Simulation summary

At the PBEsol on r2SCAN geometries level, Pd hopping between interstitial positions in hexagonal Ti (P6$_3$/mmc) (remark: not checked against measurements; a lower path may be missing) shows a solution energy at the highest saddle point, relative to bulk Pd of 1.55 eV.
At the optB86b-vdW on r2SCAN geometries level, Ag hopping between interstitial positions in hexagonal zirconium boride (ZrB$_2$) (P6/mmm) (remark: not checked against measurements; may not be converged with the cell's size; a lower path may be missing) shows a solution energy at the highest saddle point, relative to bulk Ag of 13.31 eV.
At the optB86b-vdW on r2SCAN geometries level, Cr hopping between interstitial positions in cubic Ta (Im$\bar{3}$m) (remark: not checked against measurements) shows a solution energy at the highest saddle point, relative to bulk Cr of 3.95 eV.
According to RPBE on r2SCAN geometries, Ta hopping between interstitial positions in hexagonal titanium boride (TiB$_2$) (P6/mmm) (remark: not checked against measurements; may not be converged with the cell's size) has a solution energy at the highest saddle point, relative to bulk Ta of 14.76 eV.
At the RPBE on r2SCAN geometries level, Be hopping between interstitial positions in tetragonal molybdenum silicide (MoSi$_2$) (I4/mmm) (remark: not checked against measurements; may not be converged with the cell's size) shows a solution energy at the highest saddle point, relative to bulk Be of 4.75 eV.